Relaxed structures from a DFT study of interstitial F near the interface of amorphous HfO2 on amorphous InGa3Zn2O8

They can include metastable forms and reference structures, such as a clean host or a free molecule. Learned potentials proposed many of the starting structures, and made any amorphous part.

A periodic cell (FGa60Hf80In20O320Zn40, net moment 1 μB), relaxed in HSE06:
521
Lattice="11 11 0 -11 11 0 0 0 25.96" pbc="T T T"
O -4.691 8.356 0.014
Ga 0.848 15.83 0.133
Ga 0.844 4.849 0.189
O 0.629 1.335 0.388
O 0.611 12.321 0.383
Ga -9.212 9.32 0.548
Ga 1.788 9.344 0.552
O 4.468 5.746 0.732
O -6.685 10.999 0.666
O 4.268 10.983 0.654
O 4.523 16.741 0.716
O 0.597 7.97 0.763
O 0.485 19.044 0.797
O -7.546 8.468 0.861
O 3.434 8.461 0.916
O -0.746 16.819 0.91
O -0.759 5.818 0.969
Zn -6.244 12.897 0.983
Zn 4.736 12.886 0.981
In -1.293 2.445 1.093
In -1.275 13.442 1.101
O -3.328 9.97 1.327
O 7.652 9.961 1.29
O 1.816 16.455 1.619
O 1.795 5.489 1.696
O -3.813 5.859 1.726
Zn -3.747 11.859 1.709
Zn 7.262 11.854 1.69
O -3.854 16.831 1.691
Zn 7.036 7.946 1.762
Zn -3.907 7.967 1.822
In 9.717 9.797 1.79
In -1.255 9.841 1.861
O -10.019 10.339 1.922
O 0.974 10.332 1.937
Ga -6.512 9.759 2.076
Ga 4.469 9.77 2.087
Ga -9.632 12.272 2.132
Ga 1.369 12.265 2.13
O 6.198 13.595 2.14
Zn -5.325 15.579 2.089
Zn 5.714 15.558 2.102
O -7.863 13.014 2.222
O 3.116 13.004 2.168
O -4.805 13.614 2.151
Ga 0.518 17.726 2.211
Ga 0.451 6.762 2.269
O -1.895 7.8 2.341
O -2.035 18.744 2.313
O 0.569 3.012 2.39
In 3.418 6.776 2.444
O 9.3 11.863 2.435
O 0.545 13.992 2.393
In 3.489 17.723 2.416
O -1.689 11.873 2.495
Ga -2.129 16.634 2.511
O -2.14 3.69 2.578
Zn 2.595 3.851 2.647
Ga -2.115 5.563 2.566
O -2.109 14.738 2.558
Zn 2.583 14.82 2.674
O -5.802 8.079 2.831
O 5.178 8.064 2.871
O 5.73 11.037 2.987
O -5.258 11.062 3.049
O 1.771 18.811 3.009
O 1.658 7.838 3.155
O 4.197 15.872 3.339
O 4.184 4.914 3.361
O -7.727 10.178 3.398
O 3.287 10.159 3.448
O -0.417 16.802 3.52
O -0.398 5.732 3.581
Ga -9.514 9.591 3.643
Zn -3.454 13.876 3.627
Ga 1.461 9.641 3.74
Zn -6.99 11.993 3.668
Zn 4.009 11.997 3.69
Zn 7.495 13.867 3.663
Ga 0.187 4.019 3.913
Ga 0.118 15.065 3.864
O -0.863 20.66 3.9
O -0.714 9.663 4.018
O -9.88 11.743 4.049
O 1.156 11.744 4.076
O -2.839 6.074 4.289
O -2.838 17.047 4.287
In -1.944 7.956 4.505
O -3.867 8.891 4.53
Ga -4.194 10.664 4.479
Ga 6.711 10.655 4.466
In -0.914 11.815 4.524
In 10.007 11.76 4.457
O 1.857 15.24 4.54
In -1.977 18.954 4.48
O 1.953 4.062 4.611
Ga 5.434 7.886 4.709
Ga -5.599 7.969 4.694
O 7.066 8.89 4.68
O 3.391 6.87 4.9
O 7.956 12.021 4.92
O 3.473 17.845 4.875
O -2.959 12.016 4.974
O -0.773 13.982 5.049
O -4.503 14.603 5.027
O 6.483 14.7 5.029
O -0.721 2.919 5.066
Ga 3.411 16.027 5.135
Ga 3.444 5.047 5.152
O 3.682 12.939 5.274
O 1.318 19.979 5.369
O -7.175 12.444 5.549
Ga -3.818 16.194 5.535
Ga -3.858 5.289 5.572
O 1.604 9.302 5.601
O 5.852 6.432 5.713
O -5.029 6.673 5.844
O -6.649 8.975 5.938
O 5.87 11.214 5.995
In 1.907 12.231 6.018
In -9.303 12.306 5.976
Ga 2.701 19.048 6.029
Ga 2.737 8.017 6.149
O -4.925 11.04 6.116
Zn -5.924 13.878 6.203
Zn 5.055 13.914 6.154
O 4.554 8.687 6.324
O -1.331 18.919 6.449
O -0.309 0.315 6.5
O -1.283 7.899 6.479
Ga -6.688 10.769 6.552
O -0.19 11.325 6.585
Zn 0.008 9.318 6.704
Zn -0.005 20.333 6.697
Ga -0.617 3.404 6.832
O 4.041 4.454 6.815
Ga -3.506 12.081 6.828
Ga 7.444 12.088 6.781
Ga -0.517 14.421 6.809
O 4.061 15.536 6.803
Ga 4.735 10.365 7.123
O -8.514 10.666 7.051
O -2.947 5.068 7.175
O -3.039 16.191 7.23
O -0.393 5.145 7.298
O 1.077 13.642 7.306
O -0.437 16.163 7.316
O 0.997 2.638 7.366
Zn 5.674 7.265 7.405
O 3.031 11.009 7.392
Zn -5.301 7.582 7.474
O -1.933 2.296 7.594
Ga -1.804 6.525 7.619
O -1.848 13.339 7.613
O 6.311 13.324 7.551
O -4.596 13.373 7.551
Ga -1.87 17.616 7.605
O 2.054 7.427 7.743
O 2.073 18.514 7.692
O 8.288 10.747 7.801
O -2.659 10.791 7.925
O -5.041 9.452 8.012
F -6.566 11.501 8.247
Ga 9.914 11.597 8.213
Ga -1.028 11.673 8.247
O 7.396 7.635 8.253
Zn 0.948 16.986 8.258
Zn 0.954 5.886 8.354
O -3.381 7.412 8.379
O 5.771 10.38 8.62
In -3.325 3.612 8.668
O 0.432 9.81 8.686
In -3.248 14.645 8.67
Ga 4.227 15.729 8.716
O 0.341 20.883 8.677
Ga 4.216 4.726 8.767
O -6.412 6.73 8.85
Ga -3.307 9.24 8.818
Ga -8.779 10.367 8.825
O 4.557 6.674 8.87
Ga 7.441 9.409 8.868
Ga 2.217 10.363 8.913
Zn 1.795 2.672 9.044
Zn 1.809 13.693 9.009
O 3.787 13.927 9.145
O -0.709 6.867 9.247
Zn 5.458 12.586 9.177
O -7.231 13.972 9.219
O -0.796 17.932 9.203
Zn -5.541 12.824 9.268
Ga 2.902 18.459 9.415
Ga 2.88 7.409 9.469
O -4.965 15.656 9.523
O 6.01 15.656 9.517
O 2.413 5.478 9.642
O 3.471 9.197 9.581
O -7.516 9.255 9.606
O 2.412 16.524 9.565
O -8.995 11.791 9.941
Ga -0.192 8.663 10.04
O 1.962 11.812 9.969
O 9.906 12.009 10.038
Ga -0.275 19.727 10.015
In -4.624 6.641 10.145
O 8.938 9.336 10.141
O -1.06 12.014 10.078
O -3.782 13.119 10.098
O 7.174 13.076 10.095
In 6.345 6.648 10.188
O -1.955 9.277 10.17
O -2.147 4.197 10.439
O -4.55 8.958 10.377
O -2.098 15.193 10.444
O 6.424 8.832 10.493
O 1.404 7.837 10.644
O 1.36 18.869 10.573
Ga -1.44 5.895 10.705
Ga 4.878 9.913 10.667
Ga -1.416 16.903 10.678
O 1.121 3.152 10.772
Ga -6.15 9.917 10.764
O -6.041 11.73 10.833
O 4.821 11.732 10.754
O 1.159 14.195 10.751
Ga -2.68 11.97 11.014
Ga 8.31 11.953 11.009
Zn -10.488 11.473 11.104
O -2.849 6.884 11.22
Zn 0.525 11.449 11.164
In -7.642 12.962 11.23
In 3.325 13.045 11.2
O -2.84 17.866 11.18
Ga 1.862 4.791 11.44
Ga 1.874 15.872 11.359
Zn -3.675 14.529 11.6
Zn 7.271 14.492 11.575
O -0.015 5.33 11.707
Ga -3.043 8.835 11.678
Ga 7.949 8.824 11.685
O 3.543 15.065 11.692
O 0.009 16.359 11.68
O 3.536 3.978 11.767
O -5.84 6.696 11.838
O 0.11 20.625 11.838
O 5.091 6.662 11.854
O 0.156 9.614 11.879
In -0.704 3.154 12.039
In -0.66 14.158 12.035
O -3.273 10.705 12.198
O 7.68 10.708 12.204
O -6.449 9.354 12.439
O 4.528 9.39 12.378
Ga 4.743 5.052 12.534
Ga 1.174 8.046 12.527
O -2.595 13.117 12.508
O 8.391 13.111 12.497
Ga 4.758 16.091 12.506
Ga 1.152 19.06 12.473
O 0.023 1.298 12.807
O 2.126 6.316 12.846
O 0.038 12.312 12.842
O 2.128 17.357 12.804
O -8.169 11.925 12.933
O 2.858 11.987 12.922
O -4.748 15.13 12.987
O 6.223 15.111 12.974
Zn -5.265 8.028 13.215
Zn 5.687 8.062 13.177
O 1.277 3.722 13.354
O -0.382 7.421 13.419
O -3.379 8.294 13.375
O 7.594 8.258 13.367
O 1.291 14.743 13.352
O -0.393 18.433 13.394
Zn -0.588 10.428 13.472
Zn 10.415 10.438 13.457
Zn 3.476 10.247 13.627
Zn -7.534 10.21 13.667
O -1.293 4.212 13.808
O -1.277 15.225 13.793
Hf 0.258 5.527 13.879
Hf 0.269 16.546 13.858
Hf 1.584 1.941 14.107
O 2.146 8.619 14.077
Hf -3.559 11.812 14.092
Hf 7.432 11.801 14.087
Hf 1.619 12.978 14.109
O 2.114 19.635 14.055
O 4.313 16.28 14.347
O 4.318 5.244 14.38
Zn -2.053 7.499 14.529
Zn -2.063 18.494 14.518
Hf 3.196 6.917 14.725
O -2.057 10.693 14.729
O 8.95 10.686 14.718
O -5.243 13.029 14.716
O 5.758 13.025 14.709
Hf 3.187 17.948 14.706
O 4.935 7.94 14.966
O -6.068 7.951 14.977
Hf 5.71 15.016 15.042
O -10.453 10.792 15.062
O 0.529 10.755 15.075
Hf -5.253 15.017 15.054
O -4.857 10.626 15.282
O 6.144 10.616 15.276
O -2.488 13.144 15.332
O 8.498 13.131 15.333
O 1.666 5.678 15.375
O 1.672 16.705 15.356
O 3.304 10.614 15.521
O -7.947 13.448 15.498
O 3.092 13.495 15.496
O -3.694 5.051 15.587
O -0.925 5.954 15.615
O -7.686 10.585 15.555
O -3.67 16.063 15.604
O -0.909 16.96 15.604
O 0.432 2.178 15.764
Hf -1.881 4.098 15.796
O 0.478 13.15 15.781
Hf -1.859 15.109 15.795
O -3.036 7.91 16.148
Hf -1.028 11.845 16.11
Hf 9.957 11.847 16.108
Hf -6.382 11.993 16.116
Hf 4.629 11.993 16.112
O -3.024 18.905 16.149
Hf 1.594 9.449 16.155
Hf -9.426 9.459 16.17
Hf 6.177 8.849 16.429
Hf -4.827 8.865 16.442
O 2.727 7.671 16.61
O 2.718 18.691 16.601
O 0.009 8.107 16.715
O 0.006 19.108 16.719
O -0.05 4.109 17.046
O -5.58 14.932 17.04
O 5.41 14.932 17.032
O -0.035 15.107 17.035
Hf 0.674 6.194 17.078
Hf 0.683 17.195 17.075
Hf 1.832 2.986 17.152
Hf 1.857 13.989 17.158
O -5.513 7.175 17.549
O -0.902 10.378 17.504
O 10.109 10.381 17.506
O 5.499 7.165 17.551
O -5.06 12.19 17.629
O 5.96 12.193 17.619
O -2.563 4.267 17.707
Hf -1.861 8.489 17.742
O -2.543 15.263 17.711
Hf -1.86 19.488 17.748
Hf -4.159 5.608 17.805
Hf -4.147 16.597 17.819
O -1.474 1.827 17.886
O -6.05 9.69 17.949
O -3.512 9.682 17.922
O 4.95 9.687 17.926
O 7.49 9.678 17.91
O -8.848 10.098 17.904
O 2.167 10.087 17.895
O -1.455 12.821 17.887
O -7.507 12.872 17.891
O 3.512 12.861 17.879
O 2.167 4.822 18.011
O 2.176 15.835 18.006
Hf -7.313 8.068 18.442
Hf 3.693 8.063 18.442
O 1.045 1.782 18.562
O 1.076 12.792 18.571
O -2.762 6.837 18.671
O -2.757 17.831 18.68
Hf -5.731 13.821 18.812
Hf 5.285 13.825 18.808
Hf -0.948 3.642 18.892
O -0.249 5.757 18.905
Hf -0.93 14.633 18.894
O -0.243 16.749 18.905
O 1.663 7.507 18.993
O 1.659 18.506 18.99
Hf -4.607 10.917 19.231
Hf 6.403 10.918 19.216
Hf -0.943 11.399 19.262
Hf 10.066 11.419 19.257
Hf -8.344 11.502 19.324
Hf 2.674 11.495 19.31
O -4.907 15.727 19.439
O 6.069 15.753 19.419
O -0.867 8.432 19.547
O -0.866 19.416 19.552
O 3.835 6.424 19.666
O 3.832 17.437 19.671
O -4.099 13.072 19.808
O 6.915 13.085 19.808
Hf 1.771 5.617 19.918
Hf 1.776 16.617 19.921
O -6.392 11.924 19.997
O 4.628 11.922 19.983
O -7.746 9.405 20.096
O 3.26 9.398 20.096
O -2.651 10.794 20.13
O 8.357 10.794 20.114
O -2.155 4.515 20.247
O -10.23 10.772 20.167
O 0.775 10.777 20.163
O 0.713 3.901 20.324
O 0.734 14.892 20.323
O -2.136 15.503 20.265
Hf -1.547 6.492 20.433
O -1.118 13.064 20.447
O -6.821 14.432 20.436
O 4.188 14.428 20.431
Hf -1.541 17.486 20.441
O -1.144 2.078 20.467
Hf 0.965 8.764 20.511
Hf 0.962 19.762 20.512
O 6.135 9.733 20.925
O -4.865 9.748 20.958
O -8.663 12.609 21.141
O 2.372 12.582 21.131
Hf 4.716 5.312 21.189
Hf 4.733 16.312 21.176
O 0.401 6.788 21.262
O -2.946 7.684 21.314
Hf -3.428 14.271 21.271
Hf 7.61 14.254 21.287
O 0.406 17.78 21.268
O -2.943 18.673 21.323
Hf 0.539 2.309 21.548
Hf 0.57 13.269 21.514
O 2.642 5.591 21.744
O 2.654 16.588 21.746
Hf -2.896 9.619 21.818
Hf 8.092 9.617 21.798
Hf -6.637 9.043 21.866
Hf 4.364 9.04 21.867
O -0.74 9.485 21.929
O -0.738 20.474 21.926
O -4.372 4.896 21.973
O -5.711 7.175 22.007
O 5.274 7.173 22.01
Hf -6.813 12.999 22.001
Hf 4.214 12.995 21.995
O -4.39 15.905 21.989
O 2.275 19.433 22.149
O 2.265 8.432 22.153
O -1.874 5.698 22.446
O -6.801 10.96 22.53
O 4.234 10.953 22.523
O -4.801 13.149 22.508
O 6.224 13.137 22.503
O -1.887 16.703 22.48
Hf -3.765 6.662 22.931
O -2.33 13.79 22.907
O -6.794 14.96 22.9
O 4.235 14.957 22.893
Hf -3.786 17.677 22.943
O -2.32 2.827 22.953
O 0.452 3.48 23.146
Hf 1.606 6.759 23.072
O 0.461 14.438 23.117
Hf 1.626 17.762 23.07
O 0.412 0.934 23.244
O 0.424 11.913 23.222
O -3.784 8.684 23.501
O 7.147 8.716 23.461
O -2.332 10.737 23.515
O 8.656 10.735 23.483
Hf -0.346 10.139 23.746
Hf -0.356 21.145 23.734
Hf -1.346 15.333 23.829
Hf -1.378 4.4 23.894
O 0.281 8.186 23.951
O -6.71 8.924 24.007
O 4.243 8.913 24.014
O -7.85 12.707 24.038
O 3.152 12.691 24.01
O 0.312 19.198 23.957
O 3.079 6.348 24.398
Hf -3.915 13.202 24.398
Hf 7.085 13.207 24.41
O 3.098 17.36 24.405
O 0.296 5.785 24.525
O -5.209 5.955 24.452
O 5.759 5.953 24.466
O 0.286 16.774 24.477
Hf -7.09 10.854 24.564
Hf 3.912 10.85 24.555
Hf 1.249 2.183 24.674
O -2.507 6.516 24.708
O -4.923 11.301 24.683
O 6.056 11.309 24.689
Hf 1.257 13.15 24.661
O -2.582 17.643 24.731
Hf 4.117 4.479 24.778
Hf 4.129 15.482 24.769
O -9.073 10.28 24.969
O 1.901 10.289 24.96
O -2.984 14.942 25.007
O -2.997 3.925 25.076
Hf 7.469 9.94 25.126
Hf -3.513 9.938 25.153
Hf -6.356 7.456 25.341
Hf -0.823 7.355 25.41
Hf 4.602 7.445 25.355
O -5.593 14.009 25.402
O 5.394 14.001 25.402
O 2.313 14.806 25.428
Hf -0.836 18.34 25.369
O -0.348 3.493 25.54
O 2.312 3.818 25.493
O -1.402 9.399 25.54
O -0.346 14.471 25.511
O -1.422 20.405 25.498
Zn -3.809 5.497 25.818
Zn -3.802 16.484 25.786
O -2.809 12.319 25.905
O 8.198 12.292 25.872
O 6.251 8.379 25.954
